orpiment (arsenic(III) sulfide), substitutional antimony impurity at the sulfur site (site 1 of 3), 1 in every 24 substituted / HSE06+D3(BJ) / calculated energy of the lowest unoccupied state relative to the highest occupied state 1.095 eV / total magnetization of the cell 1 μB / highest spin moment of any atom 0.501 μB
MoCo$_2$, slab cut parallel to the (001) plane, approximately 8 Å in thickness, {0001}-oriented in the parent hexagonal frame, nickel in place of the outermost cobalt / HISS (remark: doubtful) / workfunction 4.81 eV
K2ScTlI6 (R3), Te substituting for I (site 2 of 2), 1 in 24 / r2SCAN / substitutional energy 2.06 eV
In$_6$N$_3$PAs$_2$ (P3m1, #156), substitutional magnesium impurity at the indium site (site 1 of 6), 1 in every 18 substituted / PBEsol / substitutional energy -0.64 eV